Formula, Case, Theory, Remark, Result
reaction Ru(Me-amd)2* + H* → Ru(Me-amd)* + HMe-amd* on Ru(10-15), "HMe-amd: N,N'-dimethylacetamidine, Me-amd: N,N'-dimethylacetamidinate", RPBE//rev-vdW-DF2, this method puts whole depositions too far uphill, ΔE_r (each adsorbed species calculated separately) -0.17 eV
bare molybdenum(110), "reaction HfCl4 → HfCl4* (between the inhibitors) at a full inhibitor layer of (dimethylamino)trimethylsilane (bound by SiMe3(NMe2) → SiC5H14N* + ½ H2; 2.0 per nm²), 1.54 nm² cell", r2SCAN+rVV10, "not checked against measurements; the inhibitors move aside, over an unknown barrier", "reaction energy to the adsorbed products, relative to the separated reactants -1.84 eV"